Within r2SCAN, LaY3Ru in Cm is found to have a lanthanum 5d occupation number per atom of 2.4, a mean energy of the filled lanthanum 5d states measured from the Fermi level of -1.49 eV, a lanthanum 4f occupation number per atom of 0.2, a mean energy of the filled lanthanum 4f states measured from the Fermi level of -1.30 eV, an yttrium 4d occupation number per atom of 1.9 and a mean energy of the filled yttrium 4d states measured from the Fermi level of -1.34 eV. Ta9Ni2S6 in P-62m was studied in r2SCAN, where its nickel 3d occupation number per atom equals 8.7, its mean energy of the filled nickel 3d states measured from the Fermi level equals -2.91 eV, its tantalum 5d occupation number per atom equals 4.1, its mean energy of the filled tantalum 5d states measured from the Fermi level equals -3.02 eV, its sulfur 3p occupation number per atom equals 4.4 and its mean energy of the filled sulfur 3p states measured from the Fermi level equals -5.22 eV. RhPdCu in P4/nmm was studied in r2SCAN, where its rhodium 4d occupation number per atom equals 8.2, its mean energy of the filled rhodium 4d states measured from the Fermi level equals -2.91 eV, its palladium 4d occupation number per atom equals 9.4, its mean energy of the filled palladium 4d states measured from the Fermi level equals -2.56 eV, its copper 3d occupation number per atom equals 9.7 and its mean energy of the filled copper 3d states measured from the Fermi level equals -2.45 eV. Within r2SCAN, sodium hexafluoroniobate in R-3 is found to have a niobium 4d occupation number per atom of 2.2, a mean energy of the filled niobium 4d states measured from the valence band edge of -2.63 eV, a fluorine 2p occupation number per atom of 5.5 and a mean energy of the filled fluorine 2p states measured from the valence band edge of -1.12 eV. Ga2Rh4CrSc in P4/mmm was studied in r2SCAN, where its gallium 4s occupation number per atom equals 1.2, its mean energy of the filled gallium 4s states measured from the Fermi level equals -7.33 eV, its gallium 4p occupation number per atom equals 2.2 and its mean energy of the filled gallium 4p states measured from the Fermi level equals -3.83 eV. Nb2O13Se4 in Pc was studied in r2SCAN, where its niobium 4d occupation number per atom equals 2.6, its mean energy of the filled niobium 4d states measured from the valence band edge equals -4.28 eV, its selenium 4p occupation number per atom equals 2.0, its mean energy of the filled selenium 4p states measured from the valence band edge equals -5.18 eV, its oxygen 2p occupation number per atom equals 4.8 and its mean energy of the filled oxygen 2p states measured from the valence band edge equals -3.02 eV. Within r2SCAN, Ga5CuPd6 in P2/m is found to have a palladium 4d occupation number per atom of 9.3, a mean energy of the filled palladium 4d states measured from the Fermi level of -3.68 eV, a copper 3d occupation number per atom of 9.8, a mean energy of the filled copper 3d states measured from the Fermi level of -2.53 eV, a gallium 4s occupation number per atom of 1.0 and a mean energy of the filled gallium 4s states measured from the Fermi level of -7.69 eV. Within r2SCAN, Al2La5As in I4/mcm is found to have an arsenic 4s occupation number per atom of 1.6, a mean energy of the filled arsenic 4s states measured from the Fermi level of -10.68 eV, an arsenic 4p occupation number per atom of 3.7 and a mean energy of the filled arsenic 4p states measured from the Fermi level of -2.82 eV. Within r²SCAN+rVV10, PuOCl2 in Immm is found to have a chlorine 3p occupation number per atom of 5.3 and a mean energy of the filled chlorine 3p states measured from the valence band edge of -2.91 eV. Within r²SCAN+rVV10, C36H20N10O10Pb2 in P-1 is found to have an oxygen 2p occupation number per atom of 4.6, a mean energy of the filled oxygen 2p states measured from the valence band edge of -3.17 eV, a nitrogen 2p occupation number per atom of 3.2, a mean energy of the filled nitrogen 2p states measured from the valence band edge of -4.40 eV, a hydrogen 1s occupation number per atom of 0.7 and a mean energy of the filled hydrogen 1s states measured from the valence band edge of -5.82 eV. La6Sb2Te3Se in C2/m was studied in r²SCAN+rVV10, where its selenium 4p occupation number per atom equals 4.5 and its mean energy of the filled selenium 4p states measured from the Fermi level equals -4.44 eV. Within r2SCAN, ScNiPdAu in I-4m2 is found to have a scandium 3d occupation number per atom of 1.9, a mean energy of the filled scandium 3d states measured from the Fermi level of -2.54 eV, a nickel 3d occupation number per atom of 9.0, a mean energy of the filled nickel 3d states measured from the Fermi level of -1.15 eV, a palladium 4d occupation number per atom of 9.3 and a mean energy of the filled palladium 4d states measured from the Fermi level of -3.06 eV. RhPtF6 in P-1 was studied in r2SCAN, where its platinum 5d occupation number per atom equals 7.8, its mean energy of the filled platinum 5d states measured from the valence band edge equals -3.16 eV, its rhodium 4d occupation number per atom equals 7.0, its mean energy of the filled rhodium 4d states measured from the valence band edge equals -2.50 eV, its fluorine 2p occupation number per atom equals 5.5 and its mean energy of the filled fluorine 2p states measured from the valence band edge equals -5.26 eV. CuBa2SbO6 in I4/mmm was studied in r2SCAN, where its antimony 5p occupation number per atom equals 1.1, its mean energy of the filled antimony 5p states measured from the Fermi level equals -4.92 eV, its oxygen 2p occupation number per atom equals 5.2 and its mean energy of the filled oxygen 2p states measured from the Fermi level equals -2.29 eV. Within r²SCAN+rVV10, C2H9B7Sb2 in Pna2_1 is found to have an antimony 5p occupation number per atom of 2.7, a mean energy of the filled antimony 5p states measured from the valence band edge of -2.58 eV, a hydrogen 1s occupation number per atom of 0.9 and a mean energy of the filled hydrogen 1s states measured from the valence band edge of -4.71 eV. Within r2SCAN, GaRh3Ca2Ge4 in P-4m2 is found to have a germanium 4s occupation number per atom of 1.4, a mean energy of the filled germanium 4s states measured from the Fermi level of -9.13 eV, a germanium 4p occupation number per atom of 2.9 and a mean energy of the filled germanium 4p states measured from the Fermi level of -3.49 eV.